r2SCAN+rVV10 with HSE06 band edges run on F-43m SiC(110) on P-3m1 Ge2Sb2Te5(0001) finished: ΔE_v (SiC relative to Ge2Sb2Te5) = -1.20 eV, ΔE_c (SiC relative to Ge2Sb2Te5) = 0.689 eV
r2SCAN+rVV10 with HSE06 band edges run on P21/m ZrS3(001) on I-42d CuAlS2(110) finished: ΔE_v (ZrS3 relative to CuAlS2) = -1.12 eV, ΔE_c (ZrS3 relative to CuAlS2) = -2.29 eV
r2SCAN+rVV10 with HSE06 band edges run on rhombohedral CaCN2(01-12) contacted by cubic Laves phase LuIr2(110) (remark: this method failed a lab check: a barrier's change between two metals on one substrate) finished: Schottky barrier Φ_n = 2.44 eV, Schottky barrier Φ_p = 2.41 eV
r2SCAN+rVV10 with HSE06 band edges run on Pm-3m TmIn3(111) on R-3m NiBr2(0001) (remark: this method failed a lab check: a barrier's change between two metals on one substrate; 4f levels left out) finished: Schottky barrier Φ_n = 1.06 eV, Schottky barrier Φ_p = 2.22 eV
r²SCAN run on Ni3Si5Y2 (#72), (101) surface plane, NM calculation finished: work function Φ = 4.14 eV
r2SCAN+rVV10 with HSE06 band edges run on rhombohedral MgPSe3(0001)/tetragonal MnO2(110) heterojunction finished: ΔE_v (MgPSe3 relative to MnO2) = 0.900 eV, ΔE_c (MgPSe3 relative to MnO2) = 2.13 eV
r2SCAN+rVV10 run on P63/mmc Li3P(10-11) on P4mm BaTiO3(110) finished: ideal work of separation (W_sep) = 1.34 J m⁻², shortest interfacial contact distance = 1.73 Å, potential step due to the interface dipole = -0.832 eV
r2SCAN+rVV10 run on film of cubic ZnGa2O4(110) on cubic GaAs(110) finished: ideal work of separation (W_sep) = 1.19 J m⁻², shortest interfacial contact distance = 1.94 Å, potential step due to the interface dipole = 0.139 eV
r2SCAN+rVV10 with HSE06 band edges run on orthorhombic KAs(001)/rhombohedral RbLaSe2(10-14) heterojunction finished: ΔE_v (KAs relative to RbLaSe2) = 1.76 eV, ΔE_c (KAs relative to RbLaSe2) = 0.231 eV
r2SCAN+rVV10 with HSE06 band edges run on monoclinic Nb2O5(100) contacted by fcc Cu(110) (remark: this method failed a lab check: a barrier's change between two metals on one substrate) finished: Schottky barrier Φ_n = 0.205 eV, Schottky barrier Φ_p = 3.90 eV
r2SCAN+rVV10 with HSE06 band edges run on orthorhombic NaAlF4(010) contacted by tetragonal FePt(100) (remark: this method failed a lab check: a barrier's change between two metals on one substrate) finished: Schottky barrier Φ_n = 1.81 eV, Schottky barrier Φ_p = 7.48 eV
r2SCAN+rVV10 run on film of trigonal SnSe2(0001) on orthorhombic GeSe(100) finished: ideal work of separation (W_sep) = 0.321 J m⁻², shortest interfacial contact distance = 3.29 Å, potential step due to the interface dipole = 0.647 eV
r2SCAN+rVV10 with HSE06 band edges run on 1L-InSe/1L-SnSe (remark: this method failed a lab check: barrier for holes) finished: ΔE_v (SnSe relative to InSe) = 1.72 eV
r2SCAN+rVV10 with HSE06 band edges run on cubic MgRh2O4(100)/monoclinic Ga2O3(100) heterojunction finished: ΔE_v (MgRh2O4 relative to Ga2O3) = 1.33 eV, ΔE_c (MgRh2O4 relative to Ga2O3) = 0.279 eV
r2SCAN+rVV10 run on film of face-centered cubic Au(111) on rhombohedral Sb(0001), coincidence cell 2 finished: ideal work of separation (W_sep) = 1.06 J m⁻², shortest interfacial contact distance = 2.67 Å, work function of Au minus that of Sb = 1.08 eV
r2SCAN+rVV10 with HSE06 band edges run on B1 NaH(100)/trigonal BaMg2Bi2(10-11) heterojunction finished: ΔE_v (NaH relative to BaMg2Bi2) = -2.85 eV, ΔE_c (NaH relative to BaMg2Bi2) = 1.47 eV
r2SCAN+rVV10 run on film of orthorhombic CdP2(100) on kesterite-type Cu2ZnSnS4(100) finished: ideal work of separation (W_sep) = 0.742 J m⁻², shortest interfacial contact distance = 2.14 Å, potential step due to the interface dipole = -0.669 eV
r2SCAN+rVV10 with HSE06 band edges run on columbite-type MgNb2O6(010) contacted by 3C-Ag(111), coincidence cell 3 (remark: this method failed a lab check: a barrier's change between two metals on one substrate) finished: Schottky barrier Φ_n = 1.26 eV, Schottky barrier Φ_p = 3.92 eV
r2SCAN+rVV10 run on film of cubic Mg2Si(111) on cubic Na2S(111) finished: ideal work of separation (W_sep) = 0.968 J m⁻², shortest interfacial contact distance = 2.57 Å, potential step due to the interface dipole = 1.85 eV
r2SCAN+rVV10 with HSE06 band edges run on orthorhombic Zn2SnO4(101) [spinel (111)]/hexagonal ZnO(10-10) heterojunction finished: ΔE_v (Zn2SnO4 relative to ZnO) = -0.155 eV, ΔE_c (Zn2SnO4 relative to ZnO) = 0.139 eV
r²SCAN run on IrGe/Ge(100) stack finished: interfacial energy per unit area (γ_int) = 0.914 J m⁻²
r2SCAN+rVV10 with HSE06 band edges run on Fm-3m SrF2(111) on R-3m KDyS2(0001) (remark: 4f levels left out) finished: ΔE_v (SrF2 relative to KDyS2) = -6.49 eV, ΔE_c (SrF2 relative to KDyS2) = -0.583 eV
r2SCAN+rVV10 with HSE06 band edges run on monolayer α-In2Se3 (tetrahedral In down) contacted by Ir(110) (remark: the sheet didn't stay whole; this method failed a lab check: a barrier's change between two contacts, against spectra) finished: Schottky barrier Φ_n = 0.0461 eV, Schottky barrier Φ_p = 1.49 eV
r2SCAN+rVV10 run on film of L12 VRh3(110) on cubic LaAlO3(110) (remark: this method failed a lab check: work of separation) finished: ideal work of separation (W_sep) = 2.47 J m⁻²